With r²SCAN, we obtain for ZrAu(001) (P4/nmm) (12.6 Å film) an average nearest-neighbour interatomic distance of 2.849 angstrom, an extent of the slab's atomic coordinates along the surface normal of 10.57 angstrom and a shortest interatomic distance of 2.809 angstrom.
Calculations on B2 CaPd(110) (7.4 Å film) with r²SCAN yield an average nearest-neighbour interatomic distance of 2.957 angstrom, an extent of the slab's atomic coordinates along the surface normal of 5.085 angstrom and a shortest interatomic distance of 2.871 angstrom.
With PBEsol, we obtain for TiMnTe$_8$ (P422) (remark: doubtful) an average nearest-neighbour interatomic distance of 2.798 angstrom, a c-axis lattice parameter of 6.850 angstrom and an average nearest-neighbor distance around Mn (CN = 8) of 2.793 angstrom.
Calculations on a 2D sheet of Sn$_2$HfSiO$_6$ (R3) (1 layer) with r²SCAN+rVV10 yield an average nearest-neighbour interatomic distance of 1.897 angstrom, a geometric thickness (center to center of the outermost atoms) of 4.337 angstrom and a cell parameter a of 5.059 angstrom.
With PBEsol, we obtain for a (010)-oriented film of Ga (elemental gallium) (about 12 Å thick, with In for the outermost Ga) an average nearest-neighbour interatomic distance of 2.719 angstrom, a geometric thickness (center to center of the outermost atoms) of 10.70 angstrom and a minimum distance d$_{min}$ from a substitution site to any atom in the rest of the slab of 3.122 angstrom.
Calculations on CsRbTlSb(100) (Imm2) (4.6 Å film) with PBEsol yield an average nearest-neighbour interatomic distance of 3.245 angstrom, an extent of the slab's atomic coordinates along the surface normal of 4.653 angstrom and a shortest interatomic distance of 2.802 angstrom.
Calculations on W$_2$B$_3$(100) (Imm2) (12.1 Å film) with r²SCAN yield an average nearest-neighbour interatomic distance of 1.943 angstrom, an extent of the slab's atomic coordinates along the surface normal of 10.70 angstrom and a shortest interatomic distance of 1.665 angstrom.
Calculations on Mg$_2$Ga(0001) (P6$_3$/mmc) (14.4 Å film) with r²SCAN yield an average nearest-neighbour interatomic distance of 2.916 angstrom, an extent of the slab's atomic coordinates along the surface normal of 11.77 angstrom and a shortest interatomic distance of 2.907 angstrom.